Computed values

- L10 CoPt [P4/mmm], -0.75% biaxial strain in the (001) plane: HSE06 calculated VBM–CBM gap 0.00 eV; vs expt.: unstrained CoPt (phase not stated): band gap 0 eV (metallic, no gap)
- TiCu2Zn [P4/mmm]: MACE-MPA-0 (machine-learned potential) formation enthalpy -0.11 eV per atom